1. Ni2AuSn4 (space group R-3m), (0001) top surface, current along [11-20], single crystal with fully diffuse surfaces: r2SCAN + a Boltzmann size-effect model (remark: not checked against measurements; its bulk resistivity comes from a calculation that missed its lab check) resistivity at 295 K for a film thickness of 5 nm 17.3 uOhm cm, resistivity at 295 K for a film thickness of 10 nm 12.8 uOhm cm, resistivity at 295 K for a film thickness of 20 nm 10.3 uOhm cm
2. C14 Os2Y (space group No. 194), grain-boundary-free, perfectly rough surfaces (p = 0), orientationally averaged: PBEsol + a Boltzmann size-effect model (remark: not checked against measurements; its bulk resistivity comes from a calculation that missed its lab check; the phonons aren't converged; the lattice has imaginary phonons at 295 K in one or more functionals; the mean free path is too short for Boltzmann transport to be reliable) resistivity at 295 K for a film thickness of 5 nm 84.6 uOhm cm, resistivity at 295 K for a film thickness of 10 nm 78.8 uOhm cm, resistivity at 295 K for a film thickness of 20 nm 76.1 uOhm cm, resistivity at 295 K for a film thickness of 50 nm 74.5 uOhm cm